Computed values

Q: What does r2SCAN+U give for trigonal BaCd<sub>2</sub>O<sub>8</sub>V<sub>2</sub> (No. 147)?
A: The modulus of rigidity is 13 GPa and the modulus of elasticity in tension is 37 GPa.

Q: What does r2SCAN meta-GGA give for rhombohedral Ni<sub>2</sub>ScSn<sub>2</sub>Ti (No. 160)?
A: The modulus of rigidity is 57 GPa and the modulus of elasticity in tension is 148 GPa.

Task: estimate the r2SCAN meta-GGA result for tetragonal molybdenum iron boride (Mo<sub>2</sub>FeB<sub>2</sub>) (No. 127).
Answer: modulus of rigidity 187 GPa and modulus of elasticity in tension 461 GPa

Task: estimate the r2SCAN+U result for triclinic Lu<sub>7</sub>O<sub>32</sub>W<sub>8</sub>Zr (No. 1).
Answer: modulus of rigidity 76 GPa and modulus of elasticity in tension 200 GPa

Q: What does r2SCAN meta-GGA give for monoclinic Ag<sub>2</sub>GeMgO<sub>4</sub> (No. 7)?
A: The modulus of rigidity is 19 GPa and the modulus of elasticity in tension is 53 GPa.

Q: What does r2SCAN+U give for orthorhombic O<sub>6</sub>PbSrTi<sub>2</sub> (No. 38)?
A: The modulus of rigidity is 70 GPa and the modulus of elasticity in tension is 174 GPa.

Task: estimate the r2SCAN+U result for ZnMo8O10 (Cc).
Answer: modulus of rigidity 71 GPa and modulus of elasticity in tension 180 GPa

Task: estimate the r2SCAN+rVV10 result for SnBr4 (P21/c).
Answer: modulus of rigidity 5 GPa and modulus of elasticity in tension 13 GPa

Task: estimate the r2SCAN meta-GGA result for tetragonal BeCdGe<sub>2</sub>N<sub>4</sub> (No. 82).
Answer: modulus of rigidity 99 GPa and modulus of elasticity in tension 251 GPa

Q: What does r2SCAN+U+rVV10 give for monoclinic Ca<sub>2</sub>Ni<sub>3</sub>O<sub>8</sub> (No. 12)?
A: The modulus of rigidity is 60 GPa and the modulus of elasticity in tension is 160 GPa.

Task: estimate the r2SCAN meta-GGA result for orthorhombic C<sub>3</sub>OZr<sub>4</sub> (No. 65).
Answer: modulus of rigidity 164 GPa and modulus of elasticity in tension 396 GPa

Q: What does r2SCAN+U give for Li2Mn3F8 (P4332)?
A: The modulus of rigidity is 19 GPa and the modulus of elasticity in tension is 50 GPa.

Task: estimate the r2SCAN meta-GGA result for hexagonal CaLa<sub>4</sub>O<sub>13</sub>Si<sub>3</sub> (No. 173).
Answer: modulus of rigidity 54 GPa and modulus of elasticity in tension 142 GPa

Q: What does DFT (PBEsol) give for cubic Ag<sub>32</sub>CrSc<sub>31</sub> (No. 229)?
A: The modulus of rigidity is 32 GPa and the modulus of elasticity in tension is 85 GPa.

Task: estimate the r2SCAN+rVV10 result for monoclinic Bi<sub>7</sub>Cs<sub>3</sub>Se<sub>12</sub> (No. 8).
Answer: modulus of rigidity 18 GPa and modulus of elasticity in tension 45 GPa

Q: What does r2SCAN meta-GGA give for cubic Mg<sub>2</sub>PtSc (No. 225)?
A: The modulus of rigidity is 37 GPa and the modulus of elasticity in tension is 97 GPa.

Task: estimate the r2SCAN+rVV10 result for orthorhombic CaLiSb (No. 62).
Answer: modulus of rigidity 31 GPa and modulus of elasticity in tension 73 GPa

Q: What does r2SCAN+rVV10 give for monoclinic Br<sub>2</sub>HfSe<sub>2</sub> (No. 12)?
A: The modulus of rigidity is 15 GPa and the modulus of elasticity in tension is 38 GPa.

Task: estimate the r2SCAN meta-GGA result for tetragonal Mo<sub>3</sub>N<sub>4</sub>Ta<sub>3</sub> (No. 99).
Answer: modulus of rigidity 180 GPa and modulus of elasticity in tension 457 GPa

Q: What does r2SCAN meta-GGA give for hexagonal CdHf<sub>4</sub>N<sub>3</sub> (No. 194)?
A: The modulus of rigidity is 100 GPa and the modulus of elasticity in tension is 255 GPa.

Task: estimate the r2SCAN+rVV10 result for cubic AcO<sub>3</sub>V (No. 221).
Answer: modulus of rigidity 107 GPa and modulus of elasticity in tension 271 GPa

Q: What does r2SCAN+rVV10 give for monoclinic AuGa<sub>3</sub>Sc<sub>4</sub> (No. 6)?
A: The modulus of rigidity is 50 GPa and the modulus of elasticity in tension is 126 GPa.

Task: estimate the DFT (PBEsol) result for Sc3Si5 (P-62m).
Answer: modulus of rigidity 82 GPa and modulus of elasticity in tension 196 GPa

Q: What does r2SCAN meta-GGA give for orthorhombic CuO<sub>2</sub>Rb (No. 63)?
A: The modulus of rigidity is 16 GPa and the modulus of elasticity in tension is 42 GPa.